First-principles data

At the rev-vdW-DF2 level, B1 scandium nitride (remark: not checked against measurements) shows a heat of formation of -2.11 eV per atom. Experiment gives it a formation enthalpy of -284.5 kJ/mol, or -1.474 eV/atom (single crystal, 298 K).
At the LC-ωPBE-D3(BJ)/SMD//B3LYP-D4 level, the aqueous oxidation of the Si-As bond of SiH2(OH)-AsH2 (a cluster model of arsenic-doped silicon) by H2O2 (with 3 more explicit water molecules and 1 mol dm⁻³ etchant, oxidation in more than one step, not the most favourable route found) (remark: this method missed its lab check) shows a free energy of activation ΔG_act (25 °C, max. rise from reactants or any prior minimum) of 144.4 kJ/mol.
According to HSE06 on r2SCAN geometries, an O atom (bonded to 1 In and 2 Ga; 2.42 Å from the defect) at an O vacancy (charge +2; the missing O was bonded to 2 In and 1 Zn; nearest metals Zn at 2.1 Å, In at 2.2 Å, In at 2.4 Å, Ga at 3.1 Å and Ga at 3.4 Å) in InGaZnO4 with an amorphous structure (remark: such values missed their lab check; a learned potential made the glass) has a C_Q (e²qQ/h) of ¹⁷O of 5.32 MHz.
At the scalar-relativistic r2SCAN level, an isolated pair of neutral Rb and Mo atoms (lowest electronic state found, spin-unrestricted) shows a ⟨S²⟩ at 0.3 Å of 0.75, a ⟨S²⟩ at 0.4 Å of 0.75, a ⟨S²⟩ at 0.45 Å of 0.76, a ⟨S²⟩ at 0.5 Å of 0.76, a ⟨S²⟩ at 0.6 Å of 0.76 and a ⟨S²⟩ at 0.7 Å of 0.76.
According to hybrid DFT (HSE06), wurtzite GaN with Ca on 16.7% of the cation sites and Ge on 16.7% of the cation sites (stress-free, one quasi-random Ga32Ca8Ge8N48 cell, single domain) (remark: not checked against measurements) has an elastic constant C11 of 279 GPa, an elastic constant C12 of 119 GPa, an elastic constant C13 of 97 GPa, an elastic constant C33 of 282 GPa and an elastic constant C44 of 77 GPa.
According to DFT (r2SCAN), HfO2, polar orthorhombic phase (Pca21) ((111) film, ε_biax = 0%, homogeneous ferroelectric switching with a tetragonal intermediate structure) (remark: the same calculation in r2SCAN+rVV10 missed its lab check; real films switch at far lower fields) has an ideal coercive field from the steepest point of the switching energy profile, forward of 19.8 MV/cm and an intrinsic switching field from the maximum slope of the energy path, backward of 19.7 MV/cm.
According to LAK on r2SCAN geometries, an In atom (bonded to 5 O; 3.98 Å from the defect) at an O vacancy holding one H (charge -1; as H on metal; the missing O was bonded to 1 In and 3 Zn; nearest metals In at 1.9 Å, Zn at 1.9 Å, Zn at 2.3 Å, Zn at 2.4 Å and Zn at 3.6 Å) in amorphous InZnO_x (In/Zn = 1/2) (remark: such values missed their lab check, which had only other elements; a learned potential made the glass; it may ionize in a larger cell; metals trap two of the electrons, and in HSE06 such forms are almost never as stable as charge +1) has a ¹¹⁵In nuclear quadrupole coupling constant (C_Q) of -179 MHz.
At the DFT-LDA level, rocksalt AlN co-doped with 8.33% Zn on the cation sublattice and 8.33% O on the anion sublattice (fully relaxed, single Al44Zn4N44O4 SQS) (remark: the same calculation in r2SCAN+rVV10 missed its lab check) shows an energy relative to the wurtzite phase of 229.7 meV per formula unit.
According to transition-state theory on optB88-vdW//r2SCAN+rVV10, the reaction Hf(NMe2)4 → C8H23HfN4* + H* (by C-H scission; Hf(NMe2)4 = tetrakis(dimethylamido)hafnium) at a full inhibitor layer of acetylacetone (enol) (bound by Hacac → C5H7O2* + ½ H2; 2.7 per nm²) on clean (110) surface of tungsten (1.48 nm² slab cell, gas phase at 10 Pa) (remark: not checked against measurements; a product has no bond to the surface, and might desorb; an unconfirmed saddle; with estimated vibrations) has a log10 of the back-reaction rate constant in s⁻¹ at 250 °C of 3.8.
According to r2SCAN+rVV10//rev-vdW-DF2, the reaction Al(N(CH3)2)3* + TiBr4* → Al(N(CH3)2)3Br* + TiBr3* on Al-terminated Al3Ti(110) (remark: this method puts whole depositions too far uphill; may include the slab's own magnetism; the program warned about an electronic state) has a reaction energy at infinite separation of the adsorbed species of 0.45 eV.
According to transition-state theory with Eckart tunneling on ωB97M-V//ωB97X-D3(BJ), the gas-phase addition Mo((CH3)3CN)2(N(CH3)2)2 + NH3 → Mo((CH3)3CNH)((CH3)3CN)(N(CH3)2)2(NH2) (remark: not checked against measurements; may be far slower at low pressure) has a log10 of the fraction of collisions leading to reaction at 100 °C (high-pressure limit) of -20.2, a log10 of the fraction of collisions leading to reaction at 200 °C (high-pressure limit) of -17.2, a log10 of the fraction of collisions leading to reaction at 300 °C (high-pressure limit) of -15.2 and a log10 of the fraction of collisions leading to reaction at 400 °C (high-pressure limit) of -13.7.
At the rev-vdW-DF2//r2SCAN+rVV10 level, the reaction Si-H* + RuCp2 → Si-Ru(C5H5)* + CpH (RuCp2 = bis(cyclopentadienyl)ruthenium) on Si(100)-(2×1), with one H on each dimer atom (1.18 nm² cell) (remark: not checked against measurements) shows a reaction energy from the separated reactants to the adsorbed products of 1.06 eV, an overall reaction energy, separated reactants to separated products of 1.68 eV and a desorption energy of the gaseous by-product of 0.62 eV.